Calculations on tetragonal ZnZr2 [I4/mmm] with PBEsol yield a shear modulus of elasticity of 34 GPa and an elastic modulus of 93 GPa.
Calculations on NaAl5Ti2O12 [Pbam] with HSE06 yield a calculated Eg^dir of 4.50 eV.
Calculations on orthorhombic WLuN2 [Pnma] with r2SCAN+rVV10 yield a Λ50 at 300 K (phonon BTE, r2SCAN) of 69.9 nm and a fractional four-phonon contribution to the inverse lifetime of heat-carrying phonons at 300 K from Boltzmann transport theory at the r2SCAN level of 3.4 %.
With r2SCAN, we obtain for monoclinic Pd8Co3 [C2/m] a max. atomic moment of 2.29 Bohr magnetons, a spontaneous magnetization of 0.68 T, a spin polarization ratio at the Fermi energy (absolute value) of 65 % and an energy of the lowest non-ferromagnetic order relative to the ferromagnetic state of 25 meV per magnetic atom.